Computed values

rhombohedral LaAlO3 (space group R-3c), Ca on La's site, net spin 2 μB at charge +1 and 1 μB at charge 0; HISS (remark: this method missed its lab check); transition level ε(+1/0) measured from the VBM: 0.46 eV; transition level ε(+1/0) measured down from the CBM: 5.70 eV
Si vacancy near the Ge/Si(001) interface with the Ge pseudomorphic, Δz = 0.7 Å into Si from interface 1, bonded to 2 Ge, 2 Si; HISS (remark: one site in one model; a nearby site is lower; a lower state of another sort isn't counted; the same calculation in HSE06 missed its lab check); defect effective U parameter centered on charge state -1: 0.41 eV
amorphous In-Ga-Zn oxide (In:Ga:Zn = 5:1:3), nearest metal to an H on metal at an O vacancy holding one H (charge -1; with two electrons trapped on metals); LAK ΔSCF on r2SCAN geometries (remark: not checked against measurements; a learned potential made the glass; without the cell's charged background, about 0.2 eV higher per unit of positive charge; most sites may ionize in a larger cell; most sites are probably less stable than at charge +1); Zn 2p XPS binding energy shift from the zinc average of the defect-free film, mean of the 7 sites coordinated to 3 O and 1 H: -0.07 eV; Zn 2p XPS binding energy shift from the zinc average of the defect-free film, mean of the 3 sites coordinated to 4 O and 1 H: -0.39 eV
ditantalum nitride (space group P-3m1), unsupported (0001) film with a thickness of 2.45 nm, made, [11-20] transport at 300 K, 15 atomic layers, two Ta-terminated surfaces with an as-cut outer Ta–N interlayer distance of 1.26 Å; PBEsol on rescaled r2SCAN geometries (remark: not checked against measurements); ballistic conductance per unit width: 17.7 G₀/nm; area-normalized ballistic conductance: 0.564 ×10¹⁵ S/m²; Sharvin conductance per unit area relative to the bulk value: 0.816; conductivity relative to bulk at the same constant relaxation time: 0.653
alpha-alumina, N_O, total spin moment of 1 μB in the 0 charge state and 0 μB in the -1 charge state; DD-r2SCAN (remark: from an extrapolated curve; such barriers missed their lab check, and real ones can be far lower); Eb,p (classical, CC diagram, q = -1 before capture): 1.13 eV
Nb(110) (clean surface), ordered monolayer of the amine C4H11N (R-NH2 → RNH2*, R = butyl), packing density 3.72 molecules/nm², 2 per supercell; r2SCAN+rVV10 on rev-vdW-DF2 geometries (remark: not checked against measurements); average reaction energy per adsorbate (uncoated surface and gas as reference, negative = favourable): -1.31 eV; work function of the surface without the monolayer: 4.67 eV
osmium (space group P63/mmc), unsupported (0001) film with a thickness of 1.08 nm, made, thickness: 5 atomic layers, adsorbate: F (ordered, top side only), coverage: 7.7 atoms/nm²; RPBE on rescaled r2SCAN geometries; N(EF) per atom of the conductor: 0.890 states/(eV atom)
amorphous InGaZnO_x (In/Ga/Zn molar ratio 4/1/1), O atom (bonded to 4 In; to 3 In without the defect; 3.03 Å from the defect) at interstitial H (charge -1; as H on metal; nearest metals In at 1.8 Å, In at 3.1 Å, In at 3.4 Å, In at 3.5 Å and In at 3.5 Å); LAK on r2SCAN geometries (remark: such values missed their lab check; a learned potential made the glass; usually not the lowest form at this charge); oxygen-17 quadrupolar coupling C_Q: 2.89 MHz
HCl on Ni-terminated δ-Ni2Si(100) (b < a < c setting) with 2.9 PF3 nm⁻² preadsorbed, slab area 1.05 × 10⁻¹⁴ cm² per cell; r2SCAN+rVV10//rev-vdW-DF2 (remark: the same calculation in rev-vdW-DF2 missed its lab check on clean surfaces; an adsorbed state may be short-lived); adsorption energy relative to that on the clean surface (positive = destabilized): -0.06 eV
ordered Hf0.5Zr0.5O2 (space group Pc), Ta_Hf–Sr_Hf, polar orthorhombic phase, Hf and Zr in alternate (001) planes, charge -2, spin 1/2, about C1 symmetry, nucleus: Zr with 7 O at 2.07 to 2.23 Å, 3.44 Å from the atom with the most spin; HSE06 (remark: hardly checked against measurements for such a metal; the isotropic part is numerically unsure by about 3 MHz; the isotropic part lacks core polarization); smallest-magnitude principal value of the ⁹¹Zr hyperfine tensor: -9.63 MHz; intermediate-magnitude principal value of the ⁹¹Zr hyperfine tensor: -10.7 MHz; largest-magnitude principal value of the ⁹¹Zr hyperfine tensor: -11.9 MHz
SiH3Cl adsorbate on the Si termination of TiSi2(111) (C54 structure) with an existing bromine adlayer of 8.8 atoms nm⁻², slab area 1.36 × 10⁻¹⁴ cm² per cell; rev-vdW-DF2 (remark: the surface itself rearranges; the layer rearranges into a lower form than its reference; the search may have missed a lower arrangement of the layer; may include a further rebuilding of the surface; the layer is metastable); length of the Si–H bond in the adsorbed state: 1.49 Å; length of the Si–Cl bond in the adsorbed state: 2.08 Å
ScPtGa (space group Pnma); TASK (remark: not checked against measurements); G/A (ballistic) across (001): 0.388 ×10¹⁵ S/m²; G/A (ballistic) across (100): 0.629 ×10¹⁵ S/m²; G/A (ballistic) across (010): 0.514 ×10¹⁵ S/m²; G/A (ballistic) across (110): 0.595 ×10¹⁵ S/m²; G/A (ballistic) across (101): 0.582 ×10¹⁵ S/m²; G/A (ballistic) across (011): 0.492 ×10¹⁵ S/m²
the aqueous cleavage of the Si-N bond of Si(CH3)(NH2)2-NHSiH3 (a cluster model of SiCN) by HF2⁻ with NH4⁺, 3 further explicit waters, etchant at 1 mol/L, its parts already together, associative path; PBE0-D3(BJ)/SMD//B3LYP-D4 (remark: this method missed its lab check; the change with temperature is unreliable; probably overstates the barrier, as another protonated group would leave first; another path, with a much lower barrier, may be taken instead; ωB97M-V's Si-N barriers are far below those from measured etch rates); log10 of the pseudo-first-order Eyring rate constant per bond in s⁻¹ at 80 °C and 1 mol/L preassociated etchant: 7.1
amorphous InGaZnO_x (In/Ga/Zn molar ratio 2/1/2), In atom (bonded to 5 O; 3.30 Å from the defect) at an O vacancy (charge +2; the missing O was bonded to 2 In, 1 Ga and 1 Zn; nearest metals Ga at 2.1 Å, Zn at 2.4 Å, In at 2.4 Å, In at 2.7 Å and Ga at 3.0 Å); LAK on r2SCAN geometries (remark: such values missed their lab check, which had only other elements; a learned potential made the glass; includes a lasting rearrangement of the glass); quadrupole coupling constant C_Q of ¹¹⁵In: 161 MHz
Bi3SbTe6 (space group R-3m), C_i, alloy with an ordered atomic arrangement; HSE06; nearest-neighbor C-Sb distance (charge state +4): 2.19 Å; nearest-neighbor C-Te distance (charge state +1): 2.07 Å; nearest-neighbor C-Te distance (charge state -2): 2.10 Å
adsorbed SiH3Cl → adsorbed SiH2Cl + adsorbed H on Ni/Si-terminated NiSi(111) bearing 1.3 iPr-amd ligands per nm², 1.54 nm² cell, iPr-amd: N,N'-diisopropylacetamidinate; rev-vdW-DF2 (remark: not checked against measurements; an adsorbed state may be short-lived); ΔE of reaction with adsorbates at infinite separation: -1.02 eV
gaseous silanol (SiH3(OH)), O atom (bonded to H and Si), free molecule; all-electron r2SCAN ΔSCF on r2SCAN+rVV10 geometries; oxygen 1s core-electron binding energy shift (ΔCEBE) from O bonded to 2 H in gaseous H2O: -0.90 eV
gas-phase ligand exchange Rh(C2H4)2(acac) + AlCl3 → Rh(C2H4)2Cl + Al(acac)Cl2, acac: acetylacetonate; ωB97M-V//ωB97X-D3(BJ) (remark: not checked against measurements); enthalpy change from reactants to products at 298 K: -78.5 kJ mol⁻¹; reaction Gibbs energy ΔrG at 100 °C and 1 bar: -85.0 kJ mol⁻¹; reaction Gibbs energy ΔrG at 200 °C and 1 bar: -86.5 kJ mol⁻¹; reaction Gibbs energy ΔrG at 300 °C and 1 bar: -88.0 kJ mol⁻¹; reaction Gibbs energy ΔrG at 400 °C and 1 bar: -89.5 kJ mol⁻¹
gaseous (CF3)2CO, name: hexafluoroacetone; G0W0@ωB97X-D3(BJ)//ωB97X-D3(BJ) (remark: not checked against measurements); binding energy of the occupied level numbered 10 from the HOMO, degenerate sets counted once: 21.2 eV; binding energy of the occupied level numbered 11 from the HOMO, degenerate sets counted once: 21.6 eV; binding energy of the occupied level numbered 12 from the HOMO, degenerate sets counted once: 22.9 eV; binding energy of the occupied level numbered 13 from the HOMO, degenerate sets counted once: 24.8 eV; binding energy of the occupied level numbered 14 from the HOMO, degenerate sets counted once: 26.2 eV; binding energy of the occupied level numbered 15 from the HOMO, degenerate sets counted once: 34.9 eV
Sn_1 on Ir(111); r2SCAN+rVV10 (remark: this method missed its lab check on barriers); minimum activation energy for surface diffusion by hopping: 0.137 eV
H2O* → OH* + H* on acac-precovered Rh(211) (1.7 acac/nm²), 1.78 nm² cell, acac: acetylacetonate; harmonic transition-state theory on rev-vdW-DF2 (remark: this method missed its lab check on clean surfaces' barriers); log10 k_fwd (s⁻¹) at 200 °C: 5.1; log10 k_fwd (s⁻¹) at 300 °C: 6.5; log10 k_fwd (s⁻¹) at 400 °C: 7.4; log10 of the reverse reaction rate per site in s⁻¹ at unit coverages and 300 °C: 3.5
amorphous InGaZnO_x (In/Ga/Zn molar ratio 1/3/6), O atom (bonded to 3 In and 1 Zn; 3.44 Å from the defect) at interstitial H (charge +1; as a hydroxyl; nearest metals Ga at 2.5 Å, Zn at 2.6 Å, In at 3.0 Å, Zn at 3.0 Å and Zn at 3.1 Å); r2SCAN (remark: such values missed their lab check; a learned potential made the glass); oxygen-17 quadrupolar coupling C_Q: -2.78 MHz; η (EFG): 0.36
amorphous InGaZnO_x (In/Ga/Zn molar ratio 2/1/3), O atom (bonded to 3 In and 1 Zn; 3.31 Å from the defect) at an O vacancy holding one H (charge -1; as H on metal; the missing O was bonded to 1 In and 2 Zn; nearest metals Zn at 1.2 Å, In at 1.8 Å, Zn at 2.0 Å, Zn at 3.2 Å and Zn at 3.3 Å); r2SCAN (remark: not checked against measurements; a learned potential made the glass; it may ionize in a larger cell; metals trap two of the electrons, and in HSE06 such forms are almost never as stable as charge +1; without the cell's charged background, about 0.2 eV higher per unit of positive charge; with the core hole its sign may differ); O 1s BE shift (initial state only) vs. mean O BE of the defect-free film: -0.48 eV; change in the atom's initial-state O 1s binding energy on introducing the defect: -0.33 eV
C-doped antipolar Pbca ZrO2 (1.56% of anion sites) with charge-compensating vacancies on 1.56% of the O sites, unstrained Zr32CO62 supercell; r2SCAN+rVV10; cell volume divided by the number of cation sites: 33.86 Å^3
a-Si3N4 with 4.3 NH2/nm² and 4.3 NH/nm², etch step (*N)3Si(OH) + H2O(g) + H2O(g) → (*N)2Si(OH)2 + *NH + H2O(g) (H2O breaking the Si-N back bond, with a second H2O as the proton's relay), Si site with initial bond lengths Si-O 1.65 Å and Si-N 1.74, 1.75, 1.77 Å, breaking the 1.75 Å bond, 1.16 nm² cell; r2SCAN+rVV10 (remark: one patch of a glass that a learned potential made; one site of one small amorphous model; the surface is metastable, as it has a lower form); Si-O distance at the transition state (a bond that the reaction forms): 1.93 Å; O-H distance at the transition state (a bond that the reaction forms): 1.52 Å; N-H distance at the transition state (a bond that the reaction forms): 1.24 Å; O-H bond length at the saddle point, shorter of two broken bonds: 1.02 Å; transition-state O-H bond length, longer of the two bonds broken: 1.34 Å; scissile Si–N bond length in the transition structure: 1.90 Å
cubic yttrium oxide (space group Ia-3), O_i–Ge_Y, charge +2, spin 1/2, on the Y site with 6 O at a mean 2.28 Å, about C1 symmetry, nucleus: O with 3 Y at 2.26 to 2.35 Å and 1 O at 2.58 Å, with the most spin; r2SCAN on HSE06 geometries; ¹⁷O CQ: -12.7 MHz; net spin within the atom's Voronoi cell: 0.732 electrons
Σ5 (210)[001] symmetric tilt grain boundary in L12 Al3Sc, loaded normal to the GB at 0 K, lateral dimensions fixed, 56-site bicrystal, minimum width 4.1 Å, GB spacing 13 Å, 450 eV cutoff, strain relative to the clean bicrystal length, tension positive; PBEsol; axial stress at an applied strain of 18%: 12.9 GPa
reaction Al(hfac)I* → Al(hfac)* + I* on Al/Cu-terminated θ-CuAl2(101), hfac: hexafluoroacetylacetonate; optB88-vdW//rev-vdW-DF2 (remark: this method puts whole depositions too far uphill); ΔE of reaction with adsorbates at infinite separation: 0.26 eV
non-crystalline In-Zn oxide of metal composition In:Zn = 1:2, O atom (bonded to 1 In and 4 Zn at 1.96 to 2.46 Å), non-defective cell, melt-quench realization 3; r2SCAN (remark: such values missed their lab check; a learned potential made the glass); oxygen-17 quadrupolar coupling C_Q: 1.30 MHz; η (EFG): 0.67
a-InGaZnO4 (6.9 OH/nm²), band of the O-H stretch of OH bonded to Ga and In (one mode per cell) at the reacting site after the step O-H* + O-HfCl3* → (O)2HfCl2* + HCl (earlier: HfCl4 binds at O-H and loses Cl as HCl), computational cell 1.2 nm² in area; rev-vdW-DF2 (remark: one small patch, and a learned potential made the glass; the product may have lower forms); avg. bond length (stretching bonds): 0.974 Å
reaction Ru(C6H6)(chd)* → Ru(cyclo[CH2CHCHCHCHCH])(C6H6)* + H* on Al-terminated RuAl(100) precovered with 16.1 H per nm², 1.61 nm² cell, chd: 1,3-cyclohexadiene; harmonic transition-state theory on r2SCAN+rVV10//rev-vdW-DF2 (remark: the same calculation in rev-vdW-DF2 missed its lab check on clean surfaces' barriers; DFT didn't follow the whole path; may be too fast, as any rise to the separated fragments isn't counted); log10 k_fwd (s⁻¹) at 200 °C: -7.9; log10 k_fwd (s⁻¹) at 300 °C: -4.2; log10 k_fwd (s⁻¹) at 400 °C: -1.7
monoclinic hafnium oxide, Cu_i–N_O, charge -1, spin 1/2, on the O site with 4 Hf at a mean 2.20 Å, about C1 symmetry, nucleus: Cu with 3 O at 1.97 to 2.24 Å, 1 N at 2.11 Å and 6 Hf at 2.63 to 2.82 Å, part of the defect and with the most spin; PBEsol on HSE06 geometries (remark: this charge is never the stable one); net spin within the atom's Voronoi cell: 0.252 electrons